{"formula": "RbCrF6", "sg": "R-3", "xc": "r2SCAN+U", "site moments (Cr) [μB]": 0.87}
{"formula": "C24H36N2NiO8", "sg": "P1", "xc": "r2SCAN+rVV10", "site moments (Ni) [μB]": 1.62}